PbTi2SnO6 in Amm2 by SevenNet-l3i5 (machine-learned potential) => shear modulus (Hill average) 32.66 GPa, Young's modulus (Hill average) 82.11 GPa, Poisson's ratio (Hill average) 0.257, longitudinal speed of sound in a polycrystal 4.079 km/s, transverse speed of sound in a polycrystal 2.333 km/s, elastic Debye temperature 317.8 K
Mg3Zn3P4 in P-43m, No. 215 by r²SCAN => mean electron effective mass 0.50 electron masses